Calculated properties

## dissociation of gaseous TaF₃(NH₂)⁻ into TaF₃ and NH₂⁻
ωB97M-V//ωB97X-D3(BJ) results
remark: not checked against measurements
dissociation energy D_0: 4.46 eV

## the gas-phase dissociation RhFCl⁻ → RhF + Cl⁻
ωB97M-V//ωB97X-D3(BJ) results
remark: not checked against measurements
dissociation energy D_0: 2.78 eV

## gas-phase fragmentation of InF₂I⁺ to I⁺ and neutral InF₂
ωB97M-V//ωB97X-D3(BJ) results
remark: not checked against measurements
dissociation energy D_0: 2.75 eV

## gas-phase cleavage of the Cl⁺–F bond in ClF⁺ to give Cl⁺ and F
ωB97M-V//ωB97X-D3(BJ) results
remark: not checked against measurements
dissociation energy D_0: 3.13 eV